Computed values

single Ge adatom on the Ni(111) surface
functional: RPBE
d_min(adatom–Ni) at the lowest-energy adsorption site: 2.35 Å
adatom z coordinate at its ground-state site, with the clean surface's topmost atom at z = 0: 1.86 Å
Bader charge at the preferred adsorption site: 0.27 e
abs(μ_spin) on the adatom (Hirshfeld, lowest site): 0.11 μB
energy in the hcp hollow less that in the fcc hollow: 0.003 eV